Calculated properties

## bare W(110) surface, surface W atom (bonded to 10 W, and to Cl of the adsorbate; level with the adsorbate-free surface's top heavy atom; one of 4 alike) beside the adsorbed product of the step WCl4* → WCl3* + Cl* (earlier: WCl5 dissociates at its bond to Cl), coverage 0.88 × 10¹⁴ cm⁻²
RPBE ΔSCF on r2SCAN+rVV10 geometries results
remark: its lab check passed, but had no case like this; the product may have lower forms
W 4f7/2 core-level binding energy relative to EF (calibrated against one experimental peak): 31.22 eV
W 4f7/2 CLS relative to the substrate component: -0.17 eV